Computed values

LAK on r²SCAN geometries predicts that a Zn atom (neighbours O at 1.88, 1.94 and 1.96 Å; nearest metal Zn at 2.86 Å; 1.74 Å from the defect) at an O vacancy with one H 4.0 Å away (charge 0; as H on metal; the missing O was bonded to 4 Zn; the metals nearest to the vacant site are Zn at 1.7 Å, Zn at 1.9 Å, Zn at 2.0 Å, In at 2.5 Å and Zn at 3.2 Å) in a-InGaZnO (In:Ga:Zn = 5:1:6) (remark: not checked against measurements; a learned potential made the glass; it may ionize in a larger cell; the isotropic part lacks core polarization; this form is never the stable one in HSE06) has a contact hyperfine coupling to the Zn-67 nucleus of 121 MHz, a principal ⁶⁷Zn hyperfine coupling constant of smallest magnitude of 111 MHz, a zinc-67 principal hyperfine parameter A of intermediate magnitude of 114 MHz and a principal ⁶⁷Zn HFCC (largest in magnitude) of 137 MHz.
LAK on r²SCAN geometries gives a Zn atom (neighbours O at 1.89, 1.94, 1.97 and 2.22 Å; nearest metal Zn at 2.92 Å; 6.52 Å from the defect) at an O vacancy holding one H (charge 0; as H on metal; the missing O was bonded to 2 Ga and 1 Zn; nearest metals Ga at 1.7 Å, Zn at 2.0 Å, Ga at 2.9 Å, Zn at 3.0 Å and Zn at 3.3 Å) in Ga-Zn-O in the amorphous phase (Ga:Zn at. ratio 1:5) (remark: not checked against measurements; a learned potential made the glass; it may ionize in a larger cell; the isotropic part lacks core polarization; this form is never the stable one in HSE06) a contact hyperfine coupling to the Zn-67 nucleus of 15.4 MHz, a principal ⁶⁷Zn hyperfine coupling constant of smallest magnitude of 14.7 MHz, a zinc-67 principal hyperfine parameter A of intermediate magnitude of 15.2 MHz and a principal ⁶⁷Zn HFCC (largest in magnitude) of 16.3 MHz.